| Formula | Space group | Method | Result |
|---|---|---|---|
| Na2MnGeS4 | I-4, No. 82 | r²SCAN | conduction-band effective mass 2.60 m₀ |
| Ba7Zr(BO3)6 | R-3, No. 148 | r²SCAN | atomic volume 15.1 Å³ per atom |